Task: estimate the HSEsol+SOC result for Hg₇S₆Se in R3m.
Answer: calculated band-gap energy 0.0 eV

Task: estimate the LAK result for HgMn₃S₂Te₂ in P3m1 (remark: not the ground state).
Answer: magnetization M 1.9 μ_B/atom

Q: What does r2SCAN+SOC give for Ca4Cu3AuGa2 in Cm (+2% biaxial strain in the (001) plane)?
A: The volume is 22 Å³ per atom.

Q: What does DFT-PBEsol give for AcAgPb₂Se₄ in I4/mmm?
A: The elastic stiffness constant C13 is 23.61 GPa, the elastic stiffness constant C33 is 107.9 GPa, the elastic stiffness constant C44 is 11.40 GPa, the ν_VRH is 0.324, the longitudinal wave velocity of the polycrystalline aggregate is 3.284 km s⁻¹ and the aggregate shear-wave velocity VS is 1.676 km s⁻¹.

Task: estimate the MACE-MPA-0 (machine-learned potential) result for La2PdCuGe2 in P-6m2 (at 3 GPa).
Answer: lowest zone-center optical phonon frequency (negative if imaginary) 26.16 1/cm

Q: What does PET-MAD-S 1.6 (machine-learned potential) give for ordered Cs₂AuP₀.₅As₀.₅ in Amm2?
A: The bulk modulus K is 18 GPa.

Q: What does DFT-r2SCAN give for Cs₂FeO₆Sr in Fm-3m (remark: not the ground state; doubtful)?
A: The magnetization M is 0.0 μ_B/atom.

Q: What does BEEF-vdW give for Au₄Sn₃ in I4/mmm?
A: The calculated band-gap energy is 0.0 eV.

Task: estimate the DFT-HSE06 result for Ti4CuAg in P4/mmm (remark: without LO-TO splitting).
Answer: highest optical phonon frequency at Γ 311 1/cm

Task: estimate the DFT (LDA) result for Br₄InNa₂Tl in P2/m (uniaxially strained by -1.5% along [100]).
Answer: calculated band-gap energy 2.1 eV

Task: estimate the DFT-HSE06 result for Bi₂FO₄Tl in C2/m.
Answer: calculated band-gap energy 2.6 eV

Q: What does DFT-HSE06 give for TaTiMo2 in C2/m?
A: The lowest zone-center optical phonon frequency (negative if imaginary) is 126.6 1/cm.